[DFT (PBEsol)] adsorbate-free (-111) face of monoclinic-phase HfO2, band of the antisymmetric Si-C stretch of CH3 bonded to Si (mixed with the rock of CH3 bonded to Si; skeletal bend at Si bonded to two C, N and O; one mode per cell) at the reacting site after the step SiMe2(NMe2)2 → SiMe2(NMe2)* + NMe2*, 1.3 nm² cell (remark: such values missed their lab check in r2SCAN+rVV10; the product may have lower forms): harmonic frequency ω = 783 cm⁻¹
[r2SCAN meta-GGA] amorphous In-Ga-O with In:Ga = 2:1, O atom (neighbours In at 2.08 Å (which has 5 O), In at 2.09 Å (5 O), In at 2.24 Å (6 O); 2.63 Å from the defect) at an O vacancy (charge +2; the missing O was bonded to 2 In and 1 Ga; nearest metals Ga at 2.1 Å, In at 2.3 Å, In at 2.4 Å, In at 3.4 Å and In at 3.6 Å) (remark: such values missed their lab check; a learned potential made the glass): nuclear quadrupole coupling constant C_Q of ¹⁷O = 5.07 MHz, EFG asymmetry parameter η = 0.68
[LDA on PBEsol geometries] ScAl in Pm-3m, cubic, antisite mixing between the sublattices, long-range order parameter 0.00, where 1 is ordered and 0 random, begun with parallel moments (remark: the lattice partly rebuilt itself on relaxing; a cell changed shape, which a film might not allow; relaxed without spin): density of states at the Fermi level = 0.92 states/(eV atom), E − E_perfect per atom = 0.214 eV/atom
[rev-vdW-DF2] (101) surface of α-cristobalite SiO2 with 4.9 Q³ silanols/nm², band of the Si-O stretch of OH bonded to Hf and Si (one mode per cell) at the reacting site before the step O-HfCl3* + H2 → O-HfHCl2* + HCl (earlier: HfCl4 binds at O-H and loses Cl as HCl), 1.6 nm² cell (remark: not checked against measurements; less sure, as it couples to atoms that were held): infrared intensity per cell for polarization perpendicular to the surface = 37 km/mol
[HSE06 hybrid DFT] beta-Si3N4 in P63/m, Tc on Si's site, charge +2, spin 1/2, about Cs symmetry, nucleus: N with 2 Si at 1.78 to 1.79 Å and 1 Tc at 1.83 Å, 1.83 Å from the atom with the most spin: principal component of A(¹⁴N) with the smallest absolute value = 0.68 MHz, principal component of A(¹⁴N) with the second-largest magnitude = -4.79 MHz, largest-magnitude principal value of the ¹⁴N hyperfine tensor = -7.56 MHz, core contribution to A_iso(¹⁴N) = 0.33 MHz
[DD-r2SCAN] hafnon (HfSiO4), vanadium atom occupying a Hf lattice site, net spin 0 μB at charge +1 and 1 μB at charge 0 (remark: such values missed their lab check): Franck–Condon energy EFC in final charge state +1, from the ground-state geometry of initial charge state 0 = 0.86 eV, Huang–Rhys factor on the q = +1 potential energy surface, starting from the q = 0 structure = 18, ħΩ (charge +1, +1/0 configuration coordinate) = 39 meV, Franck–Condon energy EFC in final charge state 0, from the ground-state geometry of initial charge state +1 = 0.93 eV, Huang–Rhys factor on the q = 0 potential energy surface, starting from the q = +1 structure = 19, ħΩ (charge 0, +1/0 configuration coordinate) = 40 meV
[RPBE + transition-state theory with a kT/h prefactor] Si4O5N2 on Si(001), Si dangling bond (backed by three Si, a model of the Pb1 centre) near the interface, 1.0 Å into the Si from interface 2, total charge 0, reaction: Si-F → bare Si + F in a nearby bond (remark: one path at one site in one model; the bonds that change differ from those named; may include a change elsewhere in the stack; not checked against measurements): decimal log of the forward reaction rate in 1/s at 125 °C = -14.9, decimal log of the forward reaction rate in 1/s at 400 °C = -3.3
[harmonic transition-state theory on RPBE//rev-vdW-DF2] reaction Ru(CH2CHCHCH2)(PhEt)* → Ru(CH2CHCHCH2)* + PhEt* on Ru(0001) precovered with 7.5 O per nm², 1.59 nm² cell, PhEt: ethylbenzene (remark: an adsorbate's ring lies on the surface, and has nearly left its metal; an adsorbed state may be short-lived; the saddle is mainly another motion than the bond's breaking; may be too fast, as any rise to the separated fragments isn't counted; the reactant is unbound in this method, so this means little): log10 k_fwd (s⁻¹) at 200 °C = 12.1, log10 k_fwd (s⁻¹) at 300 °C = 12.3, log10 k_fwd (s⁻¹) at 400 °C = 12.4
[r2SCAN+rVV10//rev-vdW-DF2] the reaction cyclo[C(CH2CH3)(O)CHCCHCH]* → cyclo[C(CH2CH3)(O)CHCCCH]* + H* on Ir(100) (remark: the same calculation in rev-vdW-DF2 missed its lab check): forward barrier Ea,fwd, referenced to the adsorbed reactant = 0.49 eV
[r2SCAN molecular dynamics] GaN in P63mc, hexagonal, lattice Ga atom given an initial recoil energy, wurtzite structure, bonded to 4 N, 192-atom cell at 0 K, kicked along [0.78 0.11 -0.89 -1], 52° from pointing at a bonded neighbour, on a line that passes 1.1 Å from the Ga atom 4.4 Å ahead (remark: not checked against measurements; from the kinematics of one head-on collision with a free atom): minimum hydrogen ion kinetic energy to reach the recoil threshold for any stable defect = 505 eV, minimum helium ion kinetic energy to reach the recoil threshold for any stable defect = 138 eV, minimum boron ion kinetic energy to reach the recoil threshold for any stable defect = 61.1 eV, minimum fluorine ion kinetic energy to reach the recoil threshold for any stable defect = 42.2 eV, minimum argon ion kinetic energy to reach the recoil threshold for any stable defect = 30.7 eV, minimum arsenic ion kinetic energy to reach the recoil threshold for any stable defect = 28.4 eV
[r2SCAN on r2SCAN+rVV10 geometries] clean Cu(111), adsorbed product of the step AlMe3 → AlMe2* + Me*, coverage 1.14 per nm² (remark: the product may have lower forms): work function of the adsorbate-covered surface = 4.46 eV
[r2SCAN ΔSCF on r2SCAN+rVV10 geometries] clean AlN(10-10) surface, C atom (in C12H10Co2O6; bonded to H, 2 C and 2 Co) of reacted dicobalt hexacarbonyl tert-butylacetylene (rearranged), coverage 0.59 per nm² (remark: its lab check passed, but had no case like this; other products may be lower; less sure, as electrons probably drifted into a level that the hole pulls down): C 1s binding energy (referenced to the vacuum level of the adsorbate-free surface, calibrated to one measured line) = 290.31 eV
[r2SCAN on r2SCAN+rVV10 geometries] Si0.5Ge0.5(100)-(2×1) slab whose dimer atoms each carry one H, B atom (in BCl2; bonded to 2 Cl, and to Si of the surface) of the adsorbed product of the step Si-H* + BCl3 → Si-BCl2* + HCl, coverage 0.82 per nm² (remark: one random arrangement of the alloy; the product may have lower forms; less sure, as electrons probably drifted into a level that the hole pulls down): net Bader charge of the core-ionized boron atom, core-hole charge included = -0.20 e, extra electrons in the adsorbate's Bader volumes with the core hole relative to the ground state (overestimate of charge transfer) = 0.78
[r2SCAN+rVV10] antipolar orthorhombic (Pbca) Hf0.5Zr0.5O2 co-doped with 3.12 cat.% Y and 3.12 cat.% P, stress-free, one quasi-random Hf15Zr15YPO64 cell (remark: not checked against measurements): pseudocubic lattice parameter, shortest axis = 5.019 Å, pseudocubic lattice parameter bpc, with apc ≤ bpc ≤ cpc = 5.091 Å, long-axis lattice parameter of the pseudocubic cell = 5.260 Å
[HSE06 hybrid DFT] β-Ga2O3 in C2/m, Be on Ga's site next to S on O's site, in its lowest form at each charge (remark: not checked against measurements): lowest eigenvalue of the elastic dipole tensor in charge state +3, with the Fermi level at the VBM (positive for lattice expansion) = 1.6 eV, median eigenvalue of Pij for q = +3 and EF = Ev (positive = lattice expansion) = 10.2 eV, largest principal value of the elastic dipole tensor in charge state +3 with the Fermi level at the VBM (positive for lattice expansion) = 28.6 eV
[LAK ΔSCF on r2SCAN geometries] amorphous In-Zn-O with In:Zn = 5:1, random atom, defect-free (remark: not checked against measurements; a learned potential made the glass): O 1s ⟨ΔEb⟩ over 56 sites (zero at the mean O binding energy of the film without defects) = -0.02 eV, lowest O 1s core-level shift among 56 sites, relative to the mean O 1s binding energy of the defect-free film = -0.77 eV, O 1s core-level binding energy shift relative to the O average in the defect-free film (maximum over 56 sites) = 0.58 eV, 1σ scatter in ΔEB(O 1s) over 56 sites = 0.31 eV, average O 1s BE shift for the 3 sites with 2 In and 2 Zn nearest neighbors (vs. the O mean in the defect-free film) = -0.10 eV, O 1s BE shift vs. the defect-free film's O mean (average of the 17 sites with 3 In as bonded neighbors) = -0.17 eV
[harmonic transition-state theory on r2SCAN+rVV10//rev-vdW-DF2] the reaction CH3CH2OH* → CH3CH2O* + H* on Mo(110) precovered with 2.3 acac per nm², 1.75 nm² cell, acac: acetylacetonate (remark: the same calculation in rev-vdW-DF2 missed its lab check on clean surfaces' barriers; the layer has a lower arrangement that the search missed; the barrier may be too high, as the path starts above the reactants' lowest state; any barrier to entering the layer is left out): log10 of the reactive sticking coefficient at 300 °C, neglecting site blocking by the layer = 0.0
[DFT (PBEsol)] H/Si(100)-(2×1) at 1 ML coverage (one H on each dimerized Si), band of the symmetric C-H stretch of CH3 bonded to O (one mode per cell) at the reacting site after the step Si-H* + Hf(MeCp)2Me(OMe) → Si-Hf(MeCp)2(OMe)* + CH4, 1.2 nm² cell (remark: the product may have lower forms): harmonic frequency ω = 2875 cm⁻¹
[r2SCAN meta-GGA] RhSi in Pnma, Ga migration by the interstitial mechanism, axes b < a < c (remark: not checked against measurements): activation energy for migration in the [010] direction = 0.60 eV, in-plane migration barrier, (100) plane = 0.96 eV, 3D migration barrier = 1.64 eV, formation energy of the highest transition state for Ga migration, referenced to bulk Ga = 2.91 eV, E_int − E_min, with E_int for the true interstitial and E_min for the lowest-energy form, on a host site = 0.52 eV, diffusion barrier between interstitial sites, excluding paths that rest on a host atom's site = 1.66 eV
[RPBE//r2SCAN+rVV10] Ge(111) with one H on each top Ge atom, etch step I(g) → I (on its neighbour Ge), with the surface's Ge-Ge (the named bond) parted, which frees GeI3 (the first reaction of I• near the Ge-Ge back bond of (*Ge)GeI3), 1.25 nm² cell (remark: not checked against measurements; without the halogen atom's spin-orbit coupling): E_ads of the reactant prior to reaction (more negative = stronger binding) = -0.21 eV, reaction energy relative to the separated reactants = -1.16 eV
[ωB97M-V/SMD//B3LYP-D4] Si-Si bond-breaking attack of OH⁻(aq) on the Si(OH)3-SiH2F cluster model of silicon, 3 further explicit waters, etchant at 1 mol/L, associative path (remark: this method missed its lab check): electronic energy of the product complex relative to the isolated reactants = -208.7 kJ mol⁻¹
[r2SCAN+rVV10] polar orthorhombic (Pca2_1) Hf0.5Zr0.5O2, Gd on 6.25% of cation sites, Si on 3.12% of cation sites, compensating O vacancies on 1.56% of O sites, stress-free, one quasi-random Zr15Hf14Gd2SiO63 cell, single domain, axis 1 the long one and 3 along the polarization as counted from fluorite (remark: not checked against measurements): e33 = -0.76 C/m2, e31 = -0.81 C/m2, e32 = -1.07 C/m2, e15 = 0.07 C/m2, e24 = 0.81 C/m2
[DFT-LDA] Hf0.5Zr0.5O2 in the tetragonal P42/nmc phase with 3.12% calcium and 3.12% tungsten substitution on the cation sublattice, stress-free, one quasi-random Hf15Zr15CaWO64 cell (remark: not checked against measurements): theoretical VBM–CBM gap (counting any defect levels) = 2.76 eV
[LC-ωPBE] a Ge dangling bond (backed by three Ge) near the interface of SiO2 on Ge(001), 0.7 Å into the Ge from interface 1, total charge 0, reaction: Ge• + NH3 → Ge-NH2 + H (remark: one path at one site in one model; the bonds that change differ from those named; the released atom ends up bonded, not free; more than one step, with one saddle converged; not checked against measurements): saddle-point energy relative to the neutral dangling bond and NH3 at infinite separation = 1.89 eV